| formula | functional | interfacial binding energy (E_b) [meV/Å²] | vdW gap width [Å] | potential step due to the interface dipole [eV] |
|---|---|---|---|---|
| Bi2Te3/InSe van der Waals heterostructure | r²SCAN+rVV10 | 12.5 | 3.57 | -0.0260 |
| Bi2Se3 on HfSeS | r²SCAN+rVV10 | 13.4 | 3.37 | -0.0237 |
| ZrNI/ZrNCl van der Waals heterostructure | r²SCAN+rVV10 | 13.6 | 3.56 | 0.0377 |
| LaOI on SnSe2 | r²SCAN+rVV10 | 10.8 | 3.70 | -0.0575 |
| phosphorene/ZrS3 van der Waals heterostructure | r²SCAN+rVV10 | 17.1 | 3.45 | 0.0987 |
| MoTe2/PdSe2 van der Waals heterostructure | r²SCAN+rVV10 | 16.4 | 3.49 | -0.112 |
| Mo0.25W0.75S2/HfS2 van der Waals heterostructure | r²SCAN+rVV10 | 15.9 | 3.34 | -0.0360 |
| WSi2N4/BiITe van der Waals heterostructure | r²SCAN+rVV10 | 14.7 | 3.54 | -0.129 |